Sr3Au4Al2 (C2/m) by HISS -> computed band gap 0.00 eV
Mg3VRh4(10-10) slab (R-3m), 6.2 Å film by rev-vdW-DF2 -> computed band gap 0.00 eV
1T-PdSe2(11-20) slab, 9.4 Å film by r²SCAN+rVV10 -> computed band gap 0.00 eV [experiment: bulk PdSe2 (distorted pyrite-type orthorhombic, Pbca): band gap 0.4 eV]
Hf2TaS4Se2 (C2/m), 2D slab, 3 layers by rVV10 -> computed band gap 0.00 eV